DFT results

At the PBE0-D3(BJ)//ωB97X-D3(BJ) level, the vapor-phase elimination of atomic O from SbO(OH)2 to give Sb(OH)2 (remark: not checked against measurements) shows a bond dissociation energy at 0 K of 3.22 eV.
At the CCSD(T)//ωB97X-D3(BJ) level, the vapor-phase elimination of atomic H from SiHF2Br to give SiF2Br (remark: not checked against measurements) shows a bond dissociation energy at 0 K of 4.10 eV.
At the PBE0-D3(BJ)//ωB97X-D3(BJ) level, the gas-phase dissociation Mo(allyl)(CO) → Mo(CO) + allyl (remark: not checked against measurements; a ground state's spin is unsure) shows a bond dissociation energy at 0 K of 2.87 eV.
According to r²SCAN-D4//ωB97X-D3(BJ), the vapor-phase elimination of atomic H from CF3CH2CF3 to give CF3CHCF3 (parent molecule: 1,1,1,3,3,3-hexafluoropropane) (remark: not checked against measurements) has a bond dissociation energy at 0 K of 4.23 eV.
At the ωB97M-V//ωB97X-D3(BJ) level, the gas-phase dissociation WO2(OH)(OtBu) → WO2(OH) + OtBu (remark: not checked against measurements) shows a bond dissociation energy at 0 K of 4.79 eV.
At the ωB97M-V//ωB97X-D3(BJ) level, the gas-phase dissociation GaMe2 → GaMe + CH3 (remark: not checked against measurements) shows a bond dissociation energy at 0 K of 1.37 eV.
At the CCSD(T)//ωB97X-D3(BJ) level, the gas-phase dissociation ZnEt(OH) → Zn(OH) + C2H5 (remark: not checked against measurements) shows a bond dissociation energy at 0 K of 3.12 eV.
At the ωB97M-V//ωB97X-D3(BJ) level, the gas-phase dissociation TiHF2 → TiF2 + H (remark: not checked against measurements) shows a bond dissociation energy at 0 K of 2.79 eV.